{"formula": "orthorhombic Ga2AlBAs4", "sg": "Pmm2", "xc": "r2SCAN+D3(BJ)", "remark": "doubtful", "direction-averaged hole mass mh (harmonic mean) [m0]": 0.807}
{"formula": "3R-MoSSe", "sg": "R3m", "case": "-2% uniaxial strain along [11-20]", "xc": "r²SCAN", "direction-averaged hole mass mh (harmonic mean) [m0]": 0.771}
{"formula": "orthorhombic ZrTi3O8", "sg": "Cmmm", "case": "-2.4% biaxial (010) strain at constant perpendicular cell length", "xc": "GFN1-xTB (tight binding)", "direction-averaged hole mass mh (harmonic mean) [m0]": 0.898, "total energy per atom referenced to zero strain [meV/atom]": 15.98, "avg. in-plane stress (+ = tension) [GPa]": -11.73}
{"formula": "orthorhombic SnWO5", "sg": "Pmn2_1", "xc": "GGA-PBE", "direction-averaged hole mass mh (harmonic mean) [m0]": 3.288}
{"formula": "ScB6N7", "sg": "Fmm2", "xc": "r2SCAN+rVV10", "direction-averaged hole mass mh (harmonic mean) [m0]": 1.037}
{"formula": "orthorhombic In2AlN3", "sg": "Immm", "case": "lattice parameters set to Sc2AlN3 values", "xc": "mBJ", "direction-averaged hole mass mh (harmonic mean) [m0]": 0.608}
{"formula": "trigonal Ba3Hf2ZrO9", "sg": "P-3m1", "xc": "GGA-PBEsol", "remark": "doubtful", "direction-averaged hole mass mh (harmonic mean) [m0]": 1.164}
{"formula": "ZnHgBr4", "case": "sheet, +2.4% biaxial strain in its plane", "xc": "SCAN", "direction-averaged hole mass mh (harmonic mean) [m0]": 0.870, "total energy per atom referenced to zero strain [meV/atom]": 6.279, "mean normal membrane stress (tension positive) [N/m]": 1.013}
{"formula": "orthorhombic Ge3Hf3N8", "sg": "Imm2", "xc": "mBJ", "remark": "doubtful", "direction-averaged hole mass mh (harmonic mean) [m0]": 2.496}
{"formula": "tetragonal MgTa2O6", "sg": "P4_2/mnm", "xc": "r²SCAN", "direction-averaged hole mass mh (harmonic mean) [m0]": 1.931}
{"formula": "triclinic NaLiY2S4", "sg": "P1", "case": "P1 atomic arrangement", "xc": "r²SCAN", "remark": "doubtful", "direction-averaged hole mass mh (harmonic mean) [m0]": 1.481}
{"formula": "orthorhombic Zn5S3SeTe", "sg": "Imm2", "xc": "SCAN", "remark": "doubtful", "direction-averaged hole mass mh (harmonic mean) [m0]": 0.483}
{"formula": "orthorhombic In5P2As3", "sg": "Imm2", "xc": "r2SCAN+D3(BJ)", "direction-averaged hole mass mh (harmonic mean) [m0]": 0.084}
{"formula": "trigonal SnZn5S6", "sg": "P3m1", "xc": "revPBE", "direction-averaged hole mass mh (harmonic mean) [m0]": 0.574}
{"formula": "hexagonal RbCdBr3", "sg": "P6_3mc", "xc": "GGA-PBEsol", "remark": "doubtful", "direction-averaged hole mass mh (harmonic mean) [m0]": 0.855}
{"formula": "K3Ca2Cl7", "sg": "I4/mmm", "xc": "LDA", "direction-averaged hole mass mh (harmonic mean) [m0]": 2.012}
{"formula": "defect chalcopyrite ZnGa2S4", "case": "ε_biax = -1% in the (001) plane", "xc": "GGA-PBE", "direction-averaged hole mass mh (harmonic mean) [m0]": 0.455, "total energy per atom referenced to zero strain [meV/atom]": 1.023, "avg. in-plane stress (+ = tension) [GPa]": -0.695}
{"formula": "Ca2WMoO8", "sg": "C2", "xc": "GGA-PBE", "remark": "doubtful", "direction-averaged hole mass mh (harmonic mean) [m0]": 3.550}
{"formula": "monoclinic Ge3SiO8", "sg": "C2/m", "xc": "rev-vdW-DF2", "direction-averaged hole mass mh (harmonic mean) [m0]": 1.310}
{"formula": "cubic In3BP4", "sg": "P-43m", "xc": "PBEsol+D3(BJ)", "direction-averaged hole mass mh (harmonic mean) [m0]": 0.456, "GH [GPa]": 40.76, "Young's modulus E in the Hill approximation [GPa]": 105.4, "C11 [GPa]": 121.7, "C12 [GPa]": 66.61}
{"formula": "rhombohedral MgCdTe2", "sg": "R3m", "xc": "GGA-PBEsol", "direction-averaged hole mass mh (harmonic mean) [m0]": 0.259}
{"formula": "PbZrO3", "sg": "Amm2", "case": "-1% uniaxial strain along [010]", "xc": "GGA-PBEsol", "direction-averaged hole mass mh (harmonic mean) [m0]": 0.582}
{"formula": "SnSiO4", "sg": "I41md", "xc": "mBJ", "direction-averaged hole mass mh (harmonic mean) [m0]": 1.764}
{"formula": "alpha-Ga2O3", "sg": "R-3c", "case": "+1.2% uniaxial strain along [11-20]", "xc": "GGA-PBEsol", "remark": "doubtful", "direction-averaged hole mass mh (harmonic mean) [m0]": 1.365}